DFT results

Crystal & Symmetry & System & Method & Remark & Electron effective mass m* [m0] \\
\hline
PtPdSe2S2 & P21/c & - & DFT-LDA & doubtful: the k-points may have missed a band edge, or a crossing of bands & 0.61 \\
vacancy-ordered double perovskite cesium platinum iodide & - & at the lattice parameters of Rb2PtI6 & DFT (PBE) & - & 0.38 \\